Calculated properties

Compound & Symmetry & Case & Theory & Result \\
\hline
ordered Sc0.5In0.5N & P3m1, No. 156 & Pb dopant on an In site (site 1 of 3), 1 in 9 & PBE0 & calculated energy separation between the highest filled and lowest empty states 0.000 eV \\
Li2MnFeV2O8 & C2/m & neutral O vacancy (next to 1 Fe, 1 Li and 1 V), 42-atom cell & GGA-PBEsol & net magnetic moment of the simulation cell (spin only) 27 Bohr magnetons; highest spin moment of any atom 3.792 Bohr magnetons \\
MgGaAlO4 & Imma & - & r²SCAN & calculated width of the largest electronic gap close to EF 4.694 eV; calculated energy separation between the highest filled and lowest empty states 4.694 eV \\
ordered Zr0.5Ti0.5O2 & I-4m2, No. 119 & Nb dopant on a Ti site, under -1% of biaxial strain in the (001) plane, 1 in 5 & LDA & cell parameter a 3.822 Å; c-axis lattice parameter 10.28 Å; mean dopant-site bond length (CN = 6) 1.977 Å; relative change in volume per atom 1.048 % \\